Calculations on β-SiC (+2% uniaxial deformation along [110]) with DFT-LDA yield a conduction-band effective mass of 0.29 m₀. In experiments on unstrained SiC (zincblende, F-43m), the electron mass is 0.31 m_e.
Calculations on GaAl<sub>2</sub>P<sub>2</sub>As (P3m1) (+1% (0001) biaxial strain) with GGA-PBEsol yield a conduction-band effective mass of 0.33 m₀.
Calculations on B2 CsBr (under an applied pressure of 4 GPa) with PBEsol+D3 yield a conduction-band effective mass of 0.27 m₀.
With PBE+D3, we obtain for 2H-SnS<sub>2</sub> (+2% (0001) biaxial strain) (remark: doubtful) a conduction-band effective mass of 0.39 m₀.
Calculations on TiSiC<sub>2</sub> (R3m) with r²SCAN yield a conduction-band effective mass of 0.82 m₀.
Calculations on YPS<sub>4</sub> (I-4) with RPBE yield a conduction-band effective mass of 1.42 m₀.
Calculations on InAl<sub>2</sub>P<sub>2</sub>As (I-4m2) with revTPSS (remark: doubtful) yield a conduction-band effective mass of 0.32 m₀.
With DFT-LDA, we obtain for ordered Sc<sub>0.5</sub>Al<sub>0.5</sub>N (P-4m2) a conduction-band effective mass of 0.62 m₀.
With GGA-PBEsol, we obtain for Na<sub>2</sub>O (Fm-3m) a conduction-band effective mass of 0.32 m₀.
Calculations on ordered Cd<sub>0.5</sub>Hg<sub>0.5</sub>S (P-4m2) with MS2 yield a conduction-band effective mass of 0.07 m₀.
With DFT-LDA, we obtain for tetragonal ZrO<sub>2</sub> (+1% uniaxial deformation along [110]) a conduction-band effective mass of 0.72 m₀.
With DFT-LDA, we obtain for AlB2N2P (I-4m2) (-2.4% uniaxial strain along [100]) a conduction-band effective mass of 0.32 m₀.
Calculations on ceria (CeO<sub>2</sub>) (Fm-3m) (under uniaxial strain of +2% in the [111] direction, other dimensions fixed) with GGA-PBEsol (remark: doubtful) yield a conduction-band effective mass of 3.40 m₀.
Calculations on defect chalcopyrite HgGa<sub>2</sub>Se<sub>4</sub> with r²SCAN+D3(BJ) yield a conduction-band effective mass of 0.14 m₀.
With GGA-PBEsol, we obtain for 2H-AlP a conduction-band effective mass of 0.32 m₀.
With GLLB-SC, we obtain for Cs<sub>2</sub>AgSbCl<sub>6</sub> double perovskite (+1.2% (111) biaxial strain) (remark: doubtful) a conduction-band effective mass of 0.36 m₀.
Calculations on HfSiC2 (P3m1) (+3% uniaxial strain along [1-100]) with GGA-PBEsol yield a conduction-band effective mass of 0.32 m₀.
With DFT-LDA, we obtain for Cu2O (Pn-3m) a conduction-band effective mass of 0.85 m₀. As measured, Cu2O (Pn-3m) has an electron mass of 0.99 m_e.
With PBE+D4, we obtain for magnesite (MgCO<sub>3</sub>) (R-3c) (+0.5% (0001) biaxial strain) a conduction-band effective mass of 1.15 m₀.
Calculations on antifluorite Rb<sub>2</sub>Se (Fm-3m) with GGA-PBE yield a conduction-band effective mass of 0.32 m₀.
With GFN1-xTB (tight binding), we obtain for B<sub>2</sub>NP (P-4m2) (remark: doubtful) a conduction-band effective mass of 0.62 m₀.
Calculations on zincblende GaP (F-43m) (under an applied pressure of 1 GPa) with GLLB-SC yield a conduction-band effective mass of 0.32 m₀. Experiment gives GaP (F-43m) an electron mass of 0.334 m_e (n-type, cyclotron mass, B along [110], pulsed-field cyclotron resonance).
Calculations on rocksalt CaS (Fm-3m) (+2.4% uniaxial deformation along [001]) with WC (remark: doubtful) yield a conduction-band effective mass of 0.41 m₀.
Calculations on Na<sub>2</sub>Te (Fm-3m) with GGA-PBE yield a conduction-band effective mass of 0.22 m₀.